DFT results

SnV3O9 (space group Cc) by r2SCAN+U -> volume 13.2 Å³ per atom
TiW2Ge6 (space group C222) by DFT-r2SCAN -> density 10.30 g/cm³, energy above competing phases 132 meV/atom, cohesive energy 4.90 eV/atom, states at Fermi level 0.30 per eV per atom
LiCdGaS3 (space group Cm) by DFT-HSE06 -> computed least direct gap 2.88 eV, density 3.64 g/cm³, energy above competing phases 26 meV/atom
CdCN2 (space group R-3m), temperature: 300, grain: 20, mass of: Cd, mass: 24.3 by Boltzmann equation in the hybrid HSE06, with Cd's mass set to 24.3 -> mean lattice thermal conductivity in grains of 20 nm at 300 K by the Boltzmann equation in HSE06, with one element's mass changed 4.68 W/(m K)